Computed values

r2SCAN predicts that YIr5Si2 in Immm has an imaginary part of the interband dielectric function at 0.5 eV of 67, an imaginary part of the interband dielectric function at 0.75 eV of 41, an imaginary part of the interband dielectric function at 1 eV of 32, an imaginary part of the interband dielectric function at 1.25 eV of 28, an imaginary part of the interband dielectric function at 1.5 eV of 26 and an imaginary part of the interband dielectric function at 2 eV of 21.

r2SCAN predicts that CaYMgZn in F-43m has an imaginary part of the interband dielectric function at 3 eV of 11 and an imaginary part of the interband dielectric function at 5 eV of 3.2.

r2SCAN predicts that PdInGa5 in P4/mmm has an imaginary part of the interband dielectric function at 0.5 eV of 119, an imaginary part of the interband dielectric function at 0.75 eV of 135, an imaginary part of the interband dielectric function at 1 eV of 79, an imaginary part of the interband dielectric function at 1.25 eV of 47, an imaginary part of the interband dielectric function at 1.5 eV of 34 and an imaginary part of the interband dielectric function at 2 eV of 20.

r2SCAN predicts that ErAl in Pbcm has an imaginary part of the interband dielectric function at 3 eV of 12 and an imaginary part of the interband dielectric function at 5 eV of 7.9.

r2SCAN+rVV10 gives LaPdSb in P63mc an imaginary part of the interband dielectric function at 0.5 eV of 1.6, an imaginary part of the interband dielectric function at 0.75 eV of 1.3, an imaginary part of the interband dielectric function at 1 eV of 1.8, an imaginary part of the interband dielectric function at 1.25 eV of 9.5, an imaginary part of the interband dielectric function at 1.5 eV of 42 and an imaginary part of the interband dielectric function at 2 eV of 20.

r2SCAN gives VMo2Si in P42/mmc an imaginary part of the interband dielectric function at 3 eV of 25 and an imaginary part of the interband dielectric function at 5 eV of 11.

r2SCAN predicts that SrPt3As in P4mm has an imaginary part of the interband dielectric function at 0.5 eV of 43, an imaginary part of the interband dielectric function at 0.75 eV of 28, an imaginary part of the interband dielectric function at 1 eV of 25, an imaginary part of the interband dielectric function at 1.25 eV of 32, an imaginary part of the interband dielectric function at 1.5 eV of 36 and an imaginary part of the interband dielectric function at 2 eV of 18.

r2SCAN predicts that MgAg5Zn6 in Immm has an imaginary part of the interband dielectric function at 0.5 eV of 52, an imaginary part of the interband dielectric function at 0.75 eV of 17, an imaginary part of the interband dielectric function at 1 eV of 8.8, an imaginary part of the interband dielectric function at 1.25 eV of 8.7, an imaginary part of the interband dielectric function at 1.5 eV of 13 and an imaginary part of the interband dielectric function at 2 eV of 16.

r2SCAN predicts that Nb3WMo in C2/m has an imaginary part of the interband dielectric function at 3 eV of 20 and an imaginary part of the interband dielectric function at 5 eV of 24.

r2SCAN gives NiAgIn4 in P4/mmm an imaginary part of the interband dielectric function at 0.5 eV of 73, an imaginary part of the interband dielectric function at 0.75 eV of 41, an imaginary part of the interband dielectric function at 1 eV of 21, an imaginary part of the interband dielectric function at 1.25 eV of 15, an imaginary part of the interband dielectric function at 1.5 eV of 15 and an imaginary part of the interband dielectric function at 2 eV of 30.

r2SCAN+rVV10 gives LaPTe in Pnma an imaginary part of the interband dielectric function at 3 eV of 13 and an imaginary part of the interband dielectric function at 5 eV of 11.

r2SCAN predicts that LaAl3Ge3 in R-3 has an imaginary part of the interband dielectric function at 3 eV of 22 and an imaginary part of the interband dielectric function at 5 eV of 10.

r2SCAN gives Pd3AgS in Pma2 an imaginary part of the interband dielectric function at 3 eV of 9.3 and an imaginary part of the interband dielectric function at 5 eV of 6.3.

r2SCAN gives Pd2Pt3Cu2 in C2/m an imaginary part of the interband dielectric function at 0.5 eV of 182, an imaginary part of the interband dielectric function at 0.75 eV of 100, an imaginary part of the interband dielectric function at 1 eV of 59, an imaginary part of the interband dielectric function at 1.25 eV of 41, an imaginary part of the interband dielectric function at 1.5 eV of 30 and an imaginary part of the interband dielectric function at 2 eV of 19.

r2SCAN+rVV10 gives Ba2ScHfSe6 in Fm-3m an imaginary part of the interband dielectric function at 3 eV of 8.5 and an imaginary part of the interband dielectric function at 5 eV of 6.2.

r2SCAN gives Y5SiS5 in C2/m an imaginary part of the interband dielectric function at 0.5 eV of 2.6, an imaginary part of the interband dielectric function at 0.75 eV of 0.87, an imaginary part of the interband dielectric function at 1 eV of 2.2, an imaginary part of the interband dielectric function at 1.25 eV of 2.2, an imaginary part of the interband dielectric function at 1.5 eV of 3.1 and an imaginary part of the interband dielectric function at 2 eV of 5.7.

r2SCAN+rVV10 predicts that Nb2NiSe6 in C2/m has an imaginary part of the interband dielectric function at 0.5 eV of 14, an imaginary part of the interband dielectric function at 0.75 eV of 6.1, an imaginary part of the interband dielectric function at 1 eV of 5.1, an imaginary part of the interband dielectric function at 1.25 eV of 6.6, an imaginary part of the interband dielectric function at 1.5 eV of 6.9 and an imaginary part of the interband dielectric function at 2 eV of 11.

r2SCAN predicts that V8GaC4 in C2/m has an imaginary part of the interband dielectric function at 0.5 eV of 63, an imaginary part of the interband dielectric function at 0.75 eV of 49, an imaginary part of the interband dielectric function at 1 eV of 41, an imaginary part of the interband dielectric function at 1.25 eV of 38, an imaginary part of the interband dielectric function at 1.5 eV of 30 and an imaginary part of the interband dielectric function at 2 eV of 22.

r2SCAN+rVV10 gives InTa2Se4 in Imm2 an imaginary part of the interband dielectric function at 0.5 eV of 4.9, an imaginary part of the interband dielectric function at 0.75 eV of 6.8, an imaginary part of the interband dielectric function at 1 eV of 3.7, an imaginary part of the interband dielectric function at 1.25 eV of 3.9, an imaginary part of the interband dielectric function at 1.5 eV of 3.1 and an imaginary part of the interband dielectric function at 2 eV of 6.0.

r2SCAN gives Mo3MnB4 in Pmm2 an imaginary part of the interband dielectric function at 3 eV of 15 and an imaginary part of the interband dielectric function at 5 eV of 15.

r2SCAN+rVV10 gives Co3PdSe8 in C2/m an imaginary part of the interband dielectric function at 3 eV of 12 and an imaginary part of the interband dielectric function at 5 eV of 5.4.

r2SCAN gives La4AuGa3 in Pmm2 an imaginary part of the interband dielectric function at 3 eV of 7.4 and an imaginary part of the interband dielectric function at 5 eV of 8.5.

r2SCAN gives Hf4Ir2Cu3 in P-3m1 an imaginary part of the interband dielectric function at 3 eV of 10 and an imaginary part of the interband dielectric function at 5 eV of 12.

r2SCAN gives Sc4Ir2Zn in R-3m an imaginary part of the interband dielectric function at 3 eV of 12 and an imaginary part of the interband dielectric function at 5 eV of 9.8.